{"formula": "Ti at the Σ3 (112)[1-10] symmetric tilt grain boundary in bcc Mo", "case": "one solute atom per 0.73 nm²", "xc": "RPBE", "remark": "the same calculation in r2SCAN missed its lab check", "E_seg at the most favorable segregation site, relative to a substitutional site in bulk Mo (negative if bound) [eV]": 0.13}